First-principles data

r2SCAN+rVV10 gives C13H12ClN3O3S (space group No. 2) a number of 2p electrons per nitrogen atom in filled states of 3.7, a band center ε_2p − E_VBM of occupied N states of -4.98 eV, a number of 3p electrons per sulfur atom in filled states of 1.5, a band center ε_3p − E_VBM of occupied S states of -7.58 eV, a number of 3p electrons per chlorine atom in filled states of 5.1 and a band center ε_3p − E_VBM of occupied Cl states of -3.28 eV. r2SCAN meta-GGA gives Y2Ir3PdSi4 (space group P-4m2) a number of 3p electrons per silicon atom in filled states of 2.8 and an EF-referenced center of mass of the occupied Si 3p partial DOS of -4.18 eV. r2SCAN meta-GGA predicts that Sc2Ni6Si (space group P-3m1) has a number of 3d electrons per scandium atom in filled states of 1.9, an EF-referenced center of mass of the occupied Sc 3d partial DOS of -2.46 eV, a number of 3d electrons per nickel atom in filled states of 8.9, an EF-referenced center of mass of the occupied Ni 3d partial DOS of -2.03 eV, a number of 3p electrons per silicon atom in filled states of 3.2 and an EF-referenced center of mass of the occupied Si 3p partial DOS of -4.34 eV. r2SCAN meta-GGA gives Ni2Cu5Ga (space group Pbam) a number of 3d electrons per nickel atom in filled states of 9.0, an EF-referenced center of mass of the occupied Ni 3d partial DOS of -1.73 eV, a number of 3d electrons per copper atom in filled states of 9.8, an EF-referenced center of mass of the occupied Cu 3d partial DOS of -3.15 eV, a number of 4s electrons per gallium atom in filled states of 1.3 and an EF-referenced center of mass of the occupied Ga 4s partial DOS of -7.48 eV. r2SCAN+rVV10 gives C8H6ClNO (space group P21/c) a number of 2p electrons per carbon atom in filled states of 2.7, a band center ε_2p − E_VBM of occupied C states of -5.40 eV, a number of 1s electrons per hydrogen atom in filled states of 0.6, a band center ε_1s − E_VBM of occupied H states of -6.54 eV, a number of 2p electrons per oxygen atom in filled states of 4.7 and a band center ε_2p − E_VBM of occupied O states of -3.98 eV. r2SCAN meta-GGA gives Fe3AsN (space group I4/mcm) a number of 2p electrons per nitrogen atom in filled states of 4.4 and an EF-referenced center of mass of the occupied N 2p partial DOS of -5.89 eV. r2SCAN meta-GGA gives Na2Ti2Bi2O (space group No. 139) a number of 2p electrons per oxygen atom in filled states of 5.0 and an EF-referenced center of mass of the occupied O 2p partial DOS of -5.97 eV. r2SCAN+U gives NiCoV4O12 (space group No. 1) a number of 2p electrons per oxygen atom in filled states of 4.8 and a band center ε_2p − E_VBM of occupied O states of -3.02 eV. r2SCAN meta-GGA gives TiPd5Au4 (space group No. 12) a number of 3d electrons per titanium atom in filled states of 2.7, an EF-referenced center of mass of the occupied Ti 3d partial DOS of -2.70 eV, a number of 4d electrons per palladium atom in filled states of 9.4, an EF-referenced center of mass of the occupied Pd 4d partial DOS of -2.60 eV, a number of 5d electrons per gold atom in filled states of 9.7 and an EF-referenced center of mass of the occupied Au 5d partial DOS of -4.62 eV. r2SCAN+U predicts that Zn4MnO5 (space group No. 8) has a number of 3d electrons per zinc atom in filled states of 9.9, a band center ε_3d − E_VBM of occupied Zn states of -5.09 eV, a number of 3d electrons per manganese atom in filled states of 5.2, a band center ε_3d − E_VBM of occupied Mn states of -2.02 eV, a number of 2p electrons per oxygen atom in filled states of 5.4 and a band center ε_2p − E_VBM of occupied O states of -3.54 eV. r2SCAN+rVV10 gives CsAg2VSe4 (space group No. 40) a number of 5p electrons per cesium atom in filled states of 6.0, a band center ε_5p − E_VBM of occupied Cs states of -8.36 eV, a number of 4d electrons per silver atom in filled states of 9.7, a band center ε_4d − E_VBM of occupied Ag states of -4.01 eV, a number of 3d electrons per vanadium atom in filled states of 3.8 and a band center ε_3d − E_VBM of occupied V states of -2.55 eV. r2SCAN meta-GGA gives ZrTa14W (space group Cmmm) a number of 4d electrons per zirconium atom in filled states of 3.2, an EF-referenced center of mass of the occupied Zr 4d partial DOS of -1.77 eV, a number of 5d electrons per tantalum atom in filled states of 4.0, an EF-referenced center of mass of the occupied Ta 5d partial DOS of -1.73 eV, a number of 5d electrons per tungsten atom in filled states of 5.0 and an EF-referenced center of mass of the occupied W 5d partial DOS of -1.87 eV. r2SCAN+rVV10 predicts that YSeCl (space group No. 59) has a number of 4d electrons per yttrium atom in filled states of 1.7, a number of 4p electrons per selenium atom in filled states of 4.7, a band center ε_4p − E_VBM of occupied Se states of -1.54 eV, a number of 3p electrons per chlorine atom in filled states of 5.4 and a band center ε_3p − E_VBM of occupied Cl states of -3.07 eV. r2SCAN meta-GGA gives Co3Ge (space group No. 63) a number of 3d electrons per cobalt atom in filled states of 7.9, an EF-referenced center of mass of the occupied Co 3d partial DOS of -2.52 eV, a number of 4s electrons per germanium atom in filled states of 1.4, an EF-referenced center of mass of the occupied Ge 4s partial DOS of -10.11 eV, a number of 4p electrons per germanium atom in filled states of 3.2 and an EF-referenced center of mass of the occupied Ge 4p partial DOS of -4.89 eV. r2SCAN meta-GGA predicts that Sr3PdGe3 (space group No. 12) has a number of 4d electrons per palladium atom in filled states of 9.5, an EF-referenced center of mass of the occupied Pd 4d partial DOS of -2.85 eV, a number of 4s electrons per germanium atom in filled states of 1.6, an EF-referenced center of mass of the occupied Ge 4s partial DOS of -8.17 eV, a number of 4p electrons per germanium atom in filled states of 3.5 and an EF-referenced center of mass of the occupied Ge 4p partial DOS of -1.98 eV. r2SCAN meta-GGA predicts that EuV2PoO8 (space group I-4m2) has a number of 6p electrons per polonium atom in filled states of 1.5, a band center ε_6p − E_VBM of occupied Po states of -7.53 eV, a number of 2p electrons per oxygen atom in filled states of 4.8 and a band center ε_2p − E_VBM of occupied O states of -5.04 eV. r2SCAN+rVV10 predicts that C10H14N2O2S (space group No. 2) has a number of 2p electrons per nitrogen atom in filled states of 3.5, a band center ε_2p − E_VBM of occupied N states of -4.33 eV, a number of 3p electrons per sulfur atom in filled states of 1.5 and a band center ε_3p − E_VBM of occupied S states of -7.16 eV. r2SCAN+U gives CuCr2(P2O7)2 (space group No. 14) a number of 2p electrons per oxygen atom in filled states of 5.0 and a band center ε_2p − E_VBM of occupied O states of -3.75 eV. r2SCAN+rVV10 predicts that C6H8O2 (space group No. 12) has a number of 2p electrons per carbon atom in filled states of 2.7, a band center ε_2p − E_VBM of occupied C states of -4.64 eV, a number of 1s electrons per hydrogen atom in filled states of 0.7, a band center ε_1s − E_VBM of occupied H states of -5.37 eV, a number of 2p electrons per oxygen atom in filled states of 4.4 and a band center ε_2p − E_VBM of occupied O states of -3.24 eV. r2SCAN meta-GGA predicts that La5O4F7 (space group No. 5) has a number of 5d electrons per lanthanum atom in filled states of 1.0, a band center ε_5d − E_VBM of occupied La states of -2.49 eV, a number of 4f electrons per lanthanum atom in filled states of 0.2, a band center ε_4f − E_VBM of occupied La states of -1.55 eV, a number of 2p electrons per oxygen atom in filled states of 4.7 and a band center ε_2p − E_VBM of occupied O states of -0.91 eV. r2SCAN meta-GGA gives filled skutterudite NdOs4Sb12 a number of 5p electrons per antimony atom in filled states of 3.2 and an EF-referenced center of mass of the occupied Sb 5p partial DOS of -2.87 eV. r2SCAN+U gives CsMnPO3F3 (space group No. 20) a number of 2p electrons per oxygen atom in filled states of 5.1, a band center ε_2p − E_VBM of occupied O states of -3.58 eV, a number of 2p electrons per fluorine atom in filled states of 5.6 and a band center ε_2p − E_VBM of occupied F states of -4.21 eV. r2SCAN meta-GGA predicts that CuAsSe (space group Pnma) has a number of 3d electrons per copper atom in filled states of 9.7, an EF-referenced center of mass of the occupied Cu 3d partial DOS of -2.77 eV, a number of 4s electrons per arsenic atom in filled states of 1.7, an EF-referenced center of mass of the occupied As 4s partial DOS of -11.82 eV, a number of 4p electrons per arsenic atom in filled states of 3.2 and a number of 4p electrons per selenium atom in filled states of 4.6. r2SCAN+U gives CoAl2O4 (space group No. 156) a number of 3d electrons per cobalt atom in filled states of 7.2, a band center ε_3d − E_VBM of occupied Co states of -2.84 eV, a number of 3p electrons per aluminum atom in filled states of 0.7, a band center ε_3p − E_VBM of occupied Al states of -5.30 eV, a number of 2p electrons per oxygen atom in filled states of 5.2 and a band center ε_2p − E_VBM of occupied O states of -4.25 eV. r2SCAN meta-GGA gives Rb2TlGa3F12 (space group No. 166) a number of 4s electrons per gallium atom in filled states of 0.4, a band center ε_4s − E_VBM of occupied Ga states of -6.80 eV, a number of 4p electrons per gallium atom in filled states of 0.6, a band center ε_4p − E_VBM of occupied Ga states of -4.80 eV, a number of 2p electrons per fluorine atom in filled states of 5.6 and a band center ε_2p − E_VBM of occupied F states of -3.19 eV. r2SCAN+rVV10 predicts that Y5Pd2Te2 (space group No. 64) has a number of 4d electrons per yttrium atom in filled states of 2.0, an EF-referenced center of mass of the occupied Y 4d partial DOS of -2.24 eV, a number of 4d electrons per palladium atom in filled states of 9.2, an EF-referenced center of mass of the occupied Pd 4d partial DOS of -3.54 eV, a number of 5s electrons per tellurium atom in filled states of 1.7 and an EF-referenced center of mass of the occupied Te 5s partial DOS of -12.44 eV. r2SCAN meta-GGA predicts that SrLa5Al3 (space group No. 193) has a number of 5d electrons per lanthanum atom in filled states of 2.3, an EF-referenced center of mass of the occupied La 5d partial DOS of -1.32 eV, a number of 4f electrons per lanthanum atom in filled states of 0.1, an EF-referenced center of mass of the occupied La 4f partial DOS of -0.82 eV, a number of 3p electrons per aluminum atom in filled states of 2.3 and an EF-referenced center of mass of the occupied Al 3p partial DOS of -1.20 eV. r2SCAN meta-GGA gives LaAgIn3 (space group No. 12) a number of 5s electrons per indium atom in filled states of 1.2, an EF-referenced center of mass of the occupied In 5s partial DOS of -5.33 eV, a number of 5p electrons per indium atom in filled states of 2.0 and an EF-referenced center of mass of the occupied In 5p partial DOS of -2.87 eV. r2SCAN meta-GGA gives Nb2B3 (space group No. 63) a number of 4d electrons per niobium atom in filled states of 4.1, an EF-referenced center of mass of the occupied Nb 4d partial DOS of -3.83 eV, a number of 2p electrons per boron atom in filled states of 2.5 and an EF-referenced center of mass of the occupied B 2p partial DOS of -5.51 eV. r2SCAN meta-GGA gives BaPt6Sb4 (space group No. 121) a number of 5p electrons per antimony atom in filled states of 3.4 and an EF-referenced center of mass of the occupied Sb 5p partial DOS of -4.13 eV. r2SCAN+rVV10 predicts that SiH3F (space group No. 14) has a number of 3p electrons per silicon atom in filled states of 1.9, a band center ε_3p − E_VBM of occupied Si states of -1.76 eV, a number of 1s electrons per hydrogen atom in filled states of 1.1, a band center ε_1s − E_VBM of occupied H states of -1.73 eV, a number of 2p electrons per fluorine atom in filled states of 5.6 and a band center ε_2p − E_VBM of occupied F states of -3.53 eV. r2SCAN meta-GGA gives MgRu2B2 (space group No. 127) a number of 4d electrons per ruthenium atom in filled states of 7.4, an EF-referenced center of mass of the occupied Ru 4d partial DOS of -3.37 eV, a number of 2p electrons per boron atom in filled states of 2.5 and an EF-referenced center of mass of the occupied B 2p partial DOS of -4.94 eV.